Simulation summary

With r²SCAN+rVV10, we obtain for the band of the torsion of OH bonded to Si (mixed with the bend of OH bonded to Hf; one mode per cell) at the reacting site after the step Hf-O-H* + SiH3(NiPr2) → Hf-O-SiH3* + HNiPr2 (earlier: HfCl4 binds at O-H and loses Cl as HCl, then H2O replaces the grafted group's Cl with OH, releasing HCl (three times)) on α-cristobalite SiO2(101) with 4.9 single silanols per nm² (1.6 nm² cell) (remark: the product may have lower forms) a participation of the named motion in the band of 47 %.